{"formula": "(H3O)LiSO4", "sg": "Pna21", "xc": "r²SCAN", "mean electron mass [m_e]": 0.59}
{"formula": "Tm(OH)2Cl", "sg": "P21/m", "xc": "r2SCAN+rVV10", "hole density of states mass [m_e]": 2.1, "effective density of valence states at 300 K [per cm³]": 7.4e+19, "distance to the next valence band [eV]": 0.16}
{"formula": "W2OF8", "sg": "P1", "xc": "HSE06", "theoretical band gap [eV]": 1.6}
{"formula": "SRO (SrRuO3)", "sg": "C2/m", "xc": "HSE06", "theoretical least direct gap [eV]": 1.83, "theoretical band gap with spin-orbit coupling [eV]": 1.71, "measured": "SrRuO3 (phase not stated): band gap 0 eV (metallic, no gap)"}